At the TASK level, O vacancy with added S near the amorphous Al$_2$O$_3$/amorphous InGaZn$_4$O$_7$ interface (0.2 angstroms inside the Al$_2$O$_3$ (amorphous) from interface 1) (remark: one site in one model; a metastable level in HSE06; the glass itself may hold the carrier; the same calculation in HSE06 missed its lab check) shows a (+2/+1) charge transition level above the VBM of amorphous InGaZn$_4$O$_7$ of 0.97 eV.
At the HISS level, O vacancy with added N near the amorphous HfO$_2$/amorphous InGaZn$_4$O$_7$ interface (0.2 angstroms inside the HfO$_2$ (amorphous) from interface 1) (remark: one site in one model; the glass itself may hold the carrier; includes a wider rearrangement of the stack; the same calculation in HSE06 missed its lab check) shows a (+2/-1) charge transition level above the VBM of amorphous InGaZn$_4$O$_7$ of 2.65 eV and a (+1/-1) charge transition level above the VBM of amorphous InGaZn$_4$O$_7$ of 2.54 eV.